Simulation summary

compound  space group  system  method  remark  result
Ag3Cd  Pm-3m, #221  using the Ag3In cell parameters  MS2  doubtful  mean Fermi velocity ⟨v_F⟩ 12.66 10⁵ m/s
Ni3Ga  I4/mmm, #139  +1.5% strain along the [110] axis, no transverse cell relaxation  r2SCAN meta-GGA  -  mean Fermi velocity ⟨v_F⟩ 1.774 10⁵ m/s; energy difference ΔE with respect to the unstrained lattice 2.261 meV atom⁻¹; σ_uniaxial (tensile > 0) 4.268 GPa
anti-CdI2-type tantalum hemicarbide  -  +3% biaxial strain parallel to (11-20)  r2SCAN meta-GGA  doubtful  mean Fermi velocity ⟨v_F⟩ 4.285 10⁵ m/s
LiPt3  Pm-3m, #221  -  GW (G0W0@PBEsol)  doubtful  mean Fermi velocity ⟨v_F⟩ 5.766 10⁵ m/s
Heusler TiFe2Ga  -  (001) in-plane biaxial strain of +1.5%, no out-of-plane cell relaxation  GGA-PBEsol  -  mean Fermi velocity ⟨v_F⟩ 1.925 10⁵ m/s; degree of spin polarisation around E_F -82.38 %; maximum local spin moment 0.612 μ_B; energy difference ΔE with respect to the unstrained lattice 7.107 meV atom⁻¹; mean in-plane normal stress in the tension-positive convention 6.691 GPa
hcp hafnium  -  -  WC+SOC  doubtful  mean Fermi velocity ⟨v_F⟩ 3.335 10⁵ m/s
lutetium bismuthide (LuBi)  Pm-3m, #221  -  GGA-PBEsol  doubtful  mean Fermi velocity ⟨v_F⟩ 4.564 10⁵ m/s
AuSnBi  I4mm, #107  -  rVV10  doubtful  mean Fermi velocity ⟨v_F⟩ 8.479 10⁵ m/s
B2 TiIr  -  pressure: 12 GPa  AM05  doubtful  mean Fermi velocity ⟨v_F⟩ 3.034 10⁵ m/s
Nb2C  P-3m1  -  r2SCAN meta-GGA  doubtful  mean Fermi velocity ⟨v_F⟩ 3.140 10⁵ m/s
AuPTe  Cm  -  GGA-PBEsol  -  mean Fermi velocity ⟨v_F⟩ 6.701 10⁵ m/s
NbZrInAl  P4mm, #99  -  r2SCAN+SOC  doubtful  mean Fermi velocity ⟨v_F⟩ 4.270 10⁵ m/s
WCo2Ni  P4/mmm  -  BLYP  -  mean Fermi velocity ⟨v_F⟩ 2.408 10⁵ m/s
hcp magnesium  -  (0001) in-plane biaxial strain of +3%, no out-of-plane cell relaxation  GGA-PBEsol  -  mean Fermi velocity ⟨v_F⟩ 10.23 10⁵ m/s; mean in-plane normal stress in the tension-positive convention 2.381 GPa
Ba2ZnSn  Imm2, #44  -  HSE12s+SOC  -  mean Fermi velocity ⟨v_F⟩ 2.783 10⁵ m/s
AsCu3  Pm-3m  -  rev-vdW-DF2  doubtful  mean Fermi velocity ⟨v_F⟩ 9.109 10⁵ m/s
Au2NiSn  P4/mmm, #123  -  r2SCAN meta-GGA  doubtful  mean Fermi velocity ⟨v_F⟩ 6.236 10⁵ m/s
NiAs-type scandium monotelluride  -  -  PBEsol+SOC  doubtful  mean Fermi velocity ⟨v_F⟩ 2.847 10⁵ m/s
CdTa2Mo  P4/mmm, #123  using the CdZr2Mo cell parameters  GGA-PBEsol  doubtful  mean Fermi velocity ⟨v_F⟩ 2.587 10⁵ m/s
CsCl-type MnPd  -  -3% biaxial strain parallel to (111)  r2SCAN meta-GGA  not the ground state; doubtful  mean Fermi velocity ⟨v_F⟩ 5.744 10⁵ m/s
Sr2CoGe  R3m, #160  under uniaxial strain of -2% in the [0001] direction  PBEsol+SOC  doubtful  mean Fermi velocity ⟨v_F⟩ 2.493 10⁵ m/s
WRhNi2  I4/mmm, #139  -0.5% biaxial strain parallel to (100)  WC  -  mean Fermi velocity ⟨v_F⟩ 3.237 10⁵ m/s
HfSe  P6_3/mmc, #194  -  HSE03  doubtful  mean Fermi velocity ⟨v_F⟩ 6.032 10⁵ m/s
CrNi3  Pmmm, #47  -  optB86b-vdW  -  mean Fermi velocity ⟨v_F⟩ 2.421 10⁵ m/s; degree of spin polarisation around E_F 4.85 %; maximum local spin moment 0.230 μ_B